Simulation summary

At the r2SCAN meta-GGA level, hexagonal TmMn6Sn6 (P6/mmm, hexagonal) shows a volume of 19.1 Å³/atom.